First-principles data

* SrB₂C₄ (space group No. 63): DFT (r2SCAN) calculated energy gap 0.0 eV